Simulation summary

We ran PET-MAD-S 1.6+D3(BJ) (machine-learned potential) on trigonal AlGa2N3 (P3m1) and found that its formation enthalpy is -1.04 eV/atom. We ran PET-MAD-S 1.6+D3(BJ) (machine-learned potential) on hexagonal AlN2Sc (P-6m2) and found that its formation enthalpy is -1.72 eV/atom.